{"formula": "In2Ga4PAs5", "sg": "#25", "xc": "HSE06", "heat of formation [eV/atom]": -0.42}
{"formula": "Pb3P4", "sg": "P-43m", "xc": "PET-OMat-S (machine-learned potential)", "heat of formation [eV/atom]": 0.37}
{"formula": "MgGeP2O8", "sg": "C2/m", "xc": "MACE-MPA-0+D3(BJ) (machine-learned potential)", "heat of formation [eV/atom]": -2.41}
{"formula": "SnGe3C2", "sg": "P3m1", "xc": "r2SCAN", "heat of formation [eV/atom]": 0.63}
{"formula": "YTiInGa", "sg": "F-43m", "xc": "r2SCAN", "remark": "not the ground state", "heat of formation [eV/atom]": -0.36}
{"formula": "Na2Al2SeS3", "sg": "#1", "xc": "MS2", "remark": "doubtful: it includes the strain energy of another functional's geometry", "heat of formation [eV/atom]": -1.28}
{"formula": "Rb2LiAsF6", "sg": "#225", "xc": "r²SCAN+D3(BJ)-ATM", "heat of formation [eV/atom]": -2.74}
{"formula": "In2SeS", "sg": "#10", "xc": "MS-B86bl", "remark": "doubtful: it includes the strain energy of another functional's geometry", "heat of formation [eV/atom]": -0.47}
{"formula": "Ta2Ru", "sg": "#123", "xc": "HSE06", "heat of formation [eV/atom]": -0.42}
{"formula": "HfTaIr4Zn2", "sg": "#123", "xc": "r²SCAN+SOC", "remark": "doubtful: it includes the strain energy of another functional's geometry", "heat of formation [eV/atom]": -0.72}
{"formula": "NaInTe2", "sg": "#5", "xc": "LDA", "remark": "doubtful: it includes the strain energy of another functional's geometry", "heat of formation [eV/atom]": -0.50}
{"formula": "IrSiSe", "sg": "#14", "xc": "AM05", "heat of formation [eV/atom]": -0.60}